DFT results

We ran rev-vdW-DF2 on Co(cyclo[CCHCHCHCH]) adsorbed on Co/Si-terminated CoSi2(110) and found that its shortest bond from adsorbate Co to surface Si is 2.35 Å, its shortest bond from adsorbate Co to surface Co is 2.58 Å, its shortest bond from adsorbate C to surface Si is 1.87 Å, its longest Co-C bond length within the adsorbate is 2.24 Å and its longest C-C bond length within the adsorbate is 1.50 Å.
When CoCp adsorbed on Co/Si-terminated CoSi(100) is calculated with rev-vdW-DF2, the shortest bond from adsorbate Co to surface Si is 2.21 Å, the shortest bond from adsorbate Co to surface Co is 2.60 Å, the longest Co-C bond length within the adsorbate is 2.10 Å and the longest C-C bond length within the adsorbate is 1.44 Å.